DFT results

Formula & Case & Method & Remark & a_iso(²⁷Al) [MHz] & ²⁷Al dipolar hyperfine coupling b (A∥ = a_iso + 2b) [MHz] \\
\hline
aluminum nitride & substitutional yttrium on the aluminum site neighboring substitutional titanium on the aluminum site, charge 0, spin 1/2, about Cs symmetry, nucleus: Al with 4 N at 1.87 to 1.91 Å, 2.95 Å from the atom with the most spin, mean of 2 alike & DD-PBE0 on HSE06 geometries & the isotropic part lacks core polarization & 2.83 & 0.59 \\